{"compound": "Au(111) on BeO(10−10) (wurtzite structure)", "method": "r2SCAN+rVV10", "interfacial separation [angstrom]": 2.69}
{"compound": "crystalline AuNi gate on a-ZrO₂, with 4.5 O/nm² at the interface", "method": "r²SCAN", "remark": "a learned potential made the glass", "Φ_m of the separated electrode [eV]": 6.012, "unrelaxed work of separation [J/m²]": 2.275}
{"compound": "crystalline MoZrN₂ gate on a-HfO₂, with 2 O/nm² at the interface", "method": "r²SCAN", "remark": "a learned potential made the glass", "Φ_m of the separated electrode [eV]": 5.037, "unrelaxed work of separation [J/m²]": 3.831}
{"compound": "RuAl(110)–TaSi₂(101̄1) interface", "method": "r2SCAN+rVV10", "interfacial separation [angstrom]": 1.74}
{"compound": "bilayer with SnSe₂ on top of GaTe", "method": "HSE06 with r2SCAN's spin-orbit shift", "computed band gap of the bottom layer [eV]": 2.105, "computed band gap of the top layer [eV]": 1.452}
{"compound": "In₀.₆₈₇₅Ga₀.₃₁₂₅As₀.₅Sb₀.₅–In₀.₂₅Al₀.₇₅As₀.₃₁₂₅Sb₀.₆₈₇₅ heterointerface, (001) orientation, at the in-plane lattice constant of InAs", "method": "HSE06 + SOC", "conduction band offset (second layer relative to the first layer) [eV]": 0.984, "valence band offset (first layer relative to the second layer) [eV]": 0.243, "computed band gap of the first layer [eV]": 0.209, "computed band gap of the second layer [eV]": 1.435}
{"compound": "monoclinic Ga₂O₃(100) on a BeSiN₂(100) substrate", "method": "r2SCAN+rVV10", "work of separation [J/m²]": 1.76, "minimum atom–atom distance between film and substrate [angstrom]": 1.69, "interfacial dipole [eV]": -0.88}
{"compound": "Sr₂TiO₄(001) on a BaTe(100) substrate", "method": "r2SCAN+rVV10", "work of separation [J/m²]": 0.46, "minimum atom–atom distance between film and substrate [angstrom]": 2.64, "interfacial dipole [eV]": -1.01}
{"compound": "a-LuO₁.₀₉N₀.₂₇/4H-SiC stack", "method": "r2SCAN with hybrid band edges", "remark": "a learned potential made the glass", "ΔE_v (barrier for holes) [eV]": 0.97}
{"compound": "film of LaPd₅ on F-terminated diamond(100)", "method": "r2SCAN with HSE06 band edges", "remark": "this method failed its lab check", "E_c − E_F at the interface [eV]": 0.38, "E_F − E_v at the interface [eV]": 4.92}
{"compound": "As_Si at the ZrSi₂(010)/Si(001) interface", "system": "sheet concentration of 1.69×10¹⁴ atoms/cm²", "method": "r²SCAN", "remark": "the contact is strongly strained; an idealized interface; this method failed its lab check", "energy difference ΔE for Si-site substitution in bulk-like Si, measured from the main interface site [eV]": 0.64, "substitutional impurity energy in the seventh atomic plane of silicon, referenced to the principal interface site [eV]": 0.61, "dopant energy on the Si lattice site in the third Si atomic layer from the interface, relative to the primary interface site [eV]": 0.46, "ΔE (substituting for Si in Si atomic layer 2, relative to the main interface site) [eV]": 0.43, "energy on the substitutional site in the first atomic layer of Si relative to the main interface site [eV]": 0.26, "energy for Si-site substitution in the second ZrSi₂ atomic layer with respect to the main interfacial site [eV]": 0.00}
{"compound": "film of Ir on 6H-SiC(0001̄)", "method": "r²SCAN", "specific interface energy γ_i [J/m²]": 0.47}
{"compound": "Cmcm Y3Ge4(001) on Fm-3m Li2S(111)", "method": "r2SCAN+rVV10", "minimum atom–atom distance between film and substrate [angstrom]": 2.58, "interfacial dipole [eV]": 0.97}
{"compound": "monolayer PtSe2 on Pb(100)", "method": "r2SCAN+rVV10", "unrelaxed work of separation W_sep [J/m²]": 0.464, "interfacial spacing [angstrom]": 2.938, "contact work function [eV]": 3.953, "vacuum level shift on adding the 2D layer [eV]": 0.775}
{"compound": "monolayer WSi₂N₄/W(100)", "method": "r2SCAN+rVV10 with HSE06 band edges", "remark": "this method failed a lab check: a barrier's change between two contacts, against spectra", "E_c − E_F at the interface [eV]": 0.30, "E_F − E_v at the interface [eV]": 2.394}
{"compound": "Ti(0001)–Sc₂Si₂O₇(110) interface", "method": "r2SCAN+rVV10", "interfacial separation [angstrom]": 1.67}